Computed values

r2SCAN molecular dynamics gives one impact of a neutral 25 eV H atom on rearranged form of amorphous Si3N4 with F and NH (incident along the normal, aimed at a point 0.1 Å from the highest Si atom, on a line that passes 0.69 Å from F 0.6 Å above the top and 0.10 Å from Si 0.8 Å below the top, slab at 0 K, depths below the host's highest atom, negative above it) (remark: one trajectory, not a mean; a learned potential made the glass) an instantaneous separation r between the projectile and its nearest neighbour at 6.1 fs of 0.95 angstrom, an instantaneous separation r between the projectile and its nearest neighbour at 7.1 fs of 1.05 angstrom, an instantaneous separation r between the projectile and its nearest neighbour at 9.1 fs of 1.45 angstrom, an instantaneous separation r between the projectile and its nearest neighbour at 11.8 fs of 0.77 angstrom, an instantaneous separation r between the projectile and its nearest neighbour at 14.9 fs of 1.66 angstrom and an instantaneous separation r between the projectile and its nearest neighbour at 16.9 fs of 2.73 angstrom.
r2SCAN molecular dynamics predicts that one impact of a neutral 75 eV Ar atom on fluorinated m-HfO₂(1̄11) (18.3 F/nm²) (normal incidence at 0 K, aimed 0.1 Å off the highest Hf, the path missing an F 1.8 Å above the top by 0.54 Å and a top-level Hf by 0.10 Å, z measured downward from the host's highest atom, negative above it) (remark: one trajectory, not a mean) has an instantaneous separation r between the projectile and its nearest neighbour at 0.7 fs of 3.22 angstrom, an instantaneous separation r between the projectile and its nearest neighbour at 4.1 fs of 2.58 angstrom, an instantaneous separation r between the projectile and its nearest neighbour at 7.5 fs of 1.96 angstrom, an instantaneous separation r between the projectile and its nearest neighbour at 11.1 fs of 1.42 angstrom, an instantaneous separation r between the projectile and its nearest neighbour at 13.5 fs of 1.24 angstrom and an instantaneous separation r between the projectile and its nearest neighbour at 15.3 fs of 1.27 angstrom.
r2SCAN molecular dynamics gives one impact of a neutral 50 eV Ar atom on Si(100)-(2×1), with one F on each dimer atom (incident at 75° from the normal, on a line that passes 1.24 Å from F 1.5 Å above the top and 0.74 Å from F 1.5 Å above the top, slab at 0 K, depths below the host's highest atom, negative above it) (remark: one trajectory, not a mean) an instantaneous separation r between the projectile and its nearest neighbour at 26 fs of 2.45 angstrom, an instantaneous separation r between the projectile and its nearest neighbour at 30.2 fs of 1.96 angstrom, an instantaneous separation r between the projectile and its nearest neighbour at 35.5 fs of 1.67 angstrom, an instantaneous separation r between the projectile and its nearest neighbour at 43.7 fs of 2.14 angstrom, an instantaneous separation r between the projectile and its nearest neighbour at 61.8 fs of 2.04 angstrom and an instantaneous separation r between the projectile and its nearest neighbour at 80.1 fs of 3.13 angstrom.